First-principles data

Formula & Space group & System & Method & ΔE$_f$ [eV atom⁻¹] \\
\hline
cubic TaH$_2$ & Fm$\bar{3}$m & no spin & DFT (r2SCAN) & -0.11 \\